Computed values

formula, symmetry, case, theory, remark, result
CrMo4Ta3, P4/mmm, "Fe on the Cr site, sublattice concentration 1/4", BEEF-vdW, doubtful: it includes the strain energy of another functional's geometry, ΔE_sub 0.3 eV
Al2NiTi (11-20) surface, P3m1, 5.6 Å thick film, DFT (PBEsol), -, DOS within ~0.2 eV of EF 0.689 states/eV per atom
SnCr4S8, F-43m, -, TM, -, magnetic moment per atom 0.4 μ_B/atom
In2Ir3V (1 0 1) surface, P4/mmm, 11.2 Å thick film, rMS-RPBEl, -, DOS within ~0.2 eV of EF 0.621 states/eV per atom